According to ωB97M-V/SMD//B3LYP-D4, Si–O bond cleavage in Si(OSiH3)2(OH)-OSiH3 (a cluster model of SiO2) by OH⁻ in aqueous solution (3 additional explicit water molecules, 1 M etchant, associative mechanism) (remark: this method missed its lab check) has a gas-phase electronic term ΔE‡_gas of the Gibbs energy of activation at 25 °C of 42.7 kJ/mol, a continuum solvation correction ΔΔG_solv to the free-energy barrier at 25 °C of 15.6 kJ/mol, a zero-point component ΔE_ZPE of the Gibbs activation energy at 25 °C of -0.4 kJ/mol, a thermal enthalpy term ΔH‡_therm of the Gibbs energy of activation at 25 °C of -8.8 kJ/mol and a −TΔ‡S (25 °C) of 22.7 kJ/mol.
At the rev-vdW-DF2 level, the reaction Mo(N(CH3)2)4(g) + 3 (CH3)3CNH2(g) → Mo(s) + 3 CH3C(CH2)CH3(g) + HN(CH3)2(g) + 6 HCN(g) + 10 H2(g) (remark: this method missed its lab check, putting depositions too far uphill) shows a ΔE_rxn (electronic) of 14.03 eV, a reaction free energy ΔG(T = 200 °C, p_i = 1 bar for each gas) of 0.58 eV, a reaction free energy ΔG(T = 300 °C, p_i = 1 bar for each gas) of -1.67 eV and a reaction free energy ΔG(T = 400 °C, p_i = 1 bar for each gas) of -3.94 eV.
According to r²SCAN+rVV10, the reaction Hf(NMe2)4 → Hf(NMe2)3* + NMe2* (Hf(NMe2)4 = tetrakis(dimethylamido)hafnium) at a full inhibitor layer of butyl(dimethylamino)dimethylsilane (bound by SiMe2(nBu)(NMe2) → SiC8H20N* + ½ H2; 2.0 per nm²), less one molecule per cell, on clean W(110) (1.48 nm² supercell) (remark: not checked against measurements; from a constrained structure, not a true saddle; the top may be a constrained point on the way into the layer) has a TS energy relative to separated reactants of -0.52 eV and an E_TS(inhibited) − E_TS(uninhibited), each at its best site of 3.06 eV.
According to rev-vdW-DF2, S on Mo's site in free-standing monolayer MoS2 (2H) under 4% biaxial tension (remark: not checked against measurements) has a formation energy when neutral (from α-S and bcc Mo) of 5.07 eV, an E_form of the neutral defect, Mo-rich of 6.34 eV and an E_form of the neutral defect, S-rich of 2.53 eV.
At the r²SCAN+rVV10 level, the reaction HfCp(NMe2)3 → Hf(C5H5)(NMe2)2* + NMe2* (HfCp(NMe2)3 = (cyclopentadienyl)tris(dimethylamido)hafnium) at a full inhibitor layer of pyridine (bound by pyridine → C5H4N* + ½ H2; 4.7 per nm²) on bare Cu(111) (1.48 nm² cell) (remark: not checked against measurements; a surface atom is drawn up, over an unknown barrier; from a constrained structure, not a true saddle) shows a TS energy relative to separated reactants of 3.18 eV, an activation barrier from the adsorbed state of 3.83 eV and an E_TS(inhibited) − E_TS(uninhibited), each at its best site of 3.95 eV.
At the LAK on r²SCAN geometries level, an H atom (neighbours Zn at 1.70 Å (which has 4 O), Zn at 1.82 Å (4 O), In at 2.33 Å (4 O); nearest O at 2.59 and 2.76 Å) at an O vacancy holding one H (charge 0; as H on metal; the missing O was bonded to 2 In and 1 Zn; nearest metals In at 2.0 Å, In at 2.0 Å, Zn at 3.0 Å, Zn at 3.3 Å and In at 3.7 Å) in amorphous In-Zn oxide (In:Zn = 2:1) (remark: a learned potential made the glass; it may ionize in a larger cell; this form is never the stable one in HSE06) shows a s-orbital spin population in the atom's PAW sphere of 0.012 electrons.
At the r2SCAN level, C on In's site at the I1 stacking fault on (0001) in InN in P63mc (charge +1) shows a carbon Bader net charge at the nearest site to the fault plane of 1.19 e, a nearest-neighbour distance of C at the site closest to the fault plane of 1.414 Å, a Bader charge on C in the bulk-like region far from the fault of 1.22 e and a shortest bond length of C in the bulk-like region away from the fault of 1.4 Å.
According to r²SCAN-D4//ωB97X-D3(BJ), the gas-phase dissociative ionization e⁻ + nPrOH → C2H5⁺ + CH2OH + 2 e⁻ (parent molecule: 1-propanol) has an E_th (thermochemical, 0 K) of 11.52 eV.
According to LAK with a full core hole on r²SCAN geometries, an O atom (neighbours Ga at 1.86 Å (which has 4 O), Zn at 2.03 Å (4 O), Zn at 2.07 Å (4 O), In at 2.30 Å (4 O); 2.62 Å from the defect) at an O vacancy (charge 0; the missing O was bonded to 1 In, 1 Ga and 2 Zn; nearest metals Ga at 1.6 Å, In at 1.7 Å, Zn at 2.4 Å, Zn at 2.5 Å and Zn at 3.5 Å) in amorphous In-Ga-Zn-O (In:Ga:Zn = 4:1:1) (broadened by 1 eV, energy scale aligned to the experimental peak of ZnO) (remark: such values missed their lab check; a learned potential made the glass) has an onset energy of the oxygen K-edge NEXAFS spectrum at the 0.25 Mb level of 532.25 eV, an O K-edge XAS centroid (528–548 eV) of 538.40 eV, a location of the 1st of 2 maxima in the O K-edge absorption cross-section of 533.9 eV and an energy position of oxygen K-edge XANES peak 2 of 2 of 535.8 eV.
According to dielectric-dependent range-separated hybrid r²SCAN, chlorine atom replacing bismuth in a free-standing BiOCl monolayer (remark: such values missed their lab check) has an E(+2/0) - E_VBM of 1.23 eV, an E_CBM - E(+2/0) of 3.70 eV and a (+2/0) charge transition level relative to the vacuum level of -7.57 eV.
At the r2SCAN level, a free-standing 2.41 nm thick (100) film of CoSi in P213 (44 atomic layers, both faces Co/Si-terminated and cut 0.87 Å above the next Co/Si layer, 300 K, current along the less conductive in-plane <100> axis) (remark: not checked against measurements; magnetic here, unlike the bulk, perhaps spuriously; functionals differ widely on its moments) shows a width-normalised Sharvin conductance G_Sh/W of 3.81 G₀/nm, a ballistic electrical conductance divided by cross-section area of 0.123 ×10¹⁵ S/m², a ballistic conductance per unit area relative to bulk of 1.86, an electrical conductivity normalized to the bulk value for the same constant relaxation time of 1.85 and a relative contribution of the majority spin channel to the total ballistic conductance of 45 %.
At the PBEsol level, the rutile phase of TiO2 ((111) film strained 25% of the way to the lattice of RhO2, space group Imma) (remark: not checked against measurements; its symmetry isn't settled) shows a total-energy difference (strained minus stress-free cell) of 1.5 meV per formula unit, a ⟨σ_∥⟩ (tension positive) of -1.2 GPa, a strain applied to the film plane via the basal-plane lattice parameter (tension positive) of -0.68 % and an in-plane film strain due to the mismatch in c (positive if tensile) of 1.19 %.
At the detailed balance with unit sticking on optB88-vdW//rev-vdW-DF2 level, Al(C2H5)I2* on Al-terminated Al3Ti(110) (remark: the same calculation in rev-vdW-DF2 missed its lab check on binding energies) shows a log10(k_des/s⁻¹) at 200 °C of -3.3, a log10(k_des/s⁻¹) at 300 °C of 0.4 and a log10(k_des/s⁻¹) at 400 °C of 2.9.
According to DD-PBE0 on HSE06 geometries, interstitial Ge in zinc-blende SiGe in F-43m (an ordered alloy, charge +1, spin 1/2, about Cs symmetry, nucleus: Si with 4 Ge at 2.40 to 2.41 Å, 4.62 Å from the atom with the most spin) (remark: this charge is never the stable one) has a Voronoi spin population of the atom of 0.032 electrons.
At the LDA level, Be-doped wurtzite Al0.67Sc0.33N with 18.8% cation substitution and compensating N vacancies on 6.25% of N sites (zero stress, one Al23Sc16Be9N45 special quasirandom structure (SQS), single-domain) (remark: not checked against measurements) shows a piezoelectric stress coefficient e33 of 3.03 C/m², a piezoelectric stress coefficient e31 of -0.64 C/m², a piezoelectric stress coefficient e15 of -0.08 C/m² and a piezoelectric stress constant e31,f of a clamped thin film of -3.00 C/m².
According to HSE06, a Cr-on-Si substitution in beta-Si3N4 (charge -1, spin 3/2, about Cs symmetry, nucleus: Cr with 4 N at 1.89 to 1.91 Å, part of the defect and with the most spin) (remark: not checked against measurements; the sign means little, as η is near 1) has a nuclear quadrupole coupling e²qQ/h of ⁵³Cr of 32.3 MHz and an asymmetry parameter η of 0.93.